Simulation summary

| Crystal | Space group | System | Theory | Average nearest-neighbor distance ⟨d_NN⟩ [Å] | Vertical distance between the film's topmost and bottommost nuclei [Å] | Shortest interatomic distance [Å] |
|---|---|---|---|---|---|---|
| monoclinic ordered Hf0.5Zr1.5S3 | C2/m | (0 1 0) face, 5.3 Å film | r²SCAN | 2.527 | 3.695 | 2.512 |
| tetragonal magnesium zinc nitride Mg2ZnN2 | I4/mmm | (1 0 0) face, 6.3 Å film | r²SCAN | 1.887 | 4.889 | 1.787 |